DFT results

formula & case & method & remark & polar displacement of the cations relative to the anions in the film's middle (in-plane magnitude) [Å] & polar displacement of the cations relative to the anions in the film's middle (out-of-plane magnitude) [Å] \\
\hline
substrate-free Hf0.5Zr0.5O2 film 8 cation layers thick, cut parallel to the (112) plane of the tetragonal P42/nmc crystal & 3.6 x 3.6 x 5.2 Å reference cell for hkl, interleaved Hf and Zr planes, top and bottom surfaces each with 3 NH3 adsorbed per 37 Å² cell & r2SCAN+rVV10 & not checked against measurements; it may have no barrier to the lower form; only metastable & 0.045 & 0.000 \\